Formula; Space group; Case; Functional; Remark; Result; experiment
Cu3Co; C2/c; -; MEAM (force field); -; "G_VRH 55.31 GPa; VRH Young's modulus 148.6 GPa"; -
Al4ZnMgO8; F-43m; -; PBE+D3(BJ); doubtful: it includes the strain energy of another functional's geometry; energy of mixing ΔE_mix (reference states: ZnAl2O4 and MgAl2O4, both in space group Fd-3m) -1.587 meV per atom; -
hcp Ag; P63/mmc; (0001) surface, 18.8 Å film; LDA; -; electron work function 4.9 eV; Ag (fcc, Fm-3m): work function = 4.31 eV (thermionic)
GeSi2N4; P21/m; -; LAK; doubtful: it includes the strain energy of another functional's geometry; ΔE_f -0.9 eV atom⁻¹; -
NiPtFe2 (010) surface; C2/m; 8.0 Å film; PET-OMat-S (machine-learned potential); -; γ_surf 2.1 J m-2; -
AuLiI4; P2_1/c; isolated sheet, 1 layer; HSE06@PBE; -; electron affinity 5.1 eV; -
β-ZrNCl; -; isolated sheet, 1 layer; r2SCAN+rVV10; -; electron affinity 4.7 eV; -
Li2AgSn; Fm-3m; (110) surface, 4.5 Å film; revPBE; doubtful; electronic DOS in a window of about ±0.2 eV centered on the Fermi energy 0.414 states/eV per atom; -
NaLiNb2O6; R3; Hf substituting for Nb (site 1 of 2), 1 in 8; WC; doubtful; "net magnetic moment of the simulation cell (spin only) 0.003 μB; maximum atom-resolved spin moment 0.000 μB"; -
Fe2AsI; P4mm; -; PBE+rVV10L; -; "electronic DOS in a window of about ±0.2 eV centered on the Fermi energy 0.572 states/eV per atom; average Fermi velocity 3.115 10⁵ m/s; spin polarization around the Fermi energy -8.26 %; maximum atom-resolved spin moment 2.284 μB"; -
NbSSe; R3m; isolated sheet, 2 layers; PBE+D2; doubtful; electron work function 5.8 eV; -
NbTiO4 (100) surface; Cmmm; 16.6 Å film; r2SCAN; -; calculated E_gap 0.0 eV; -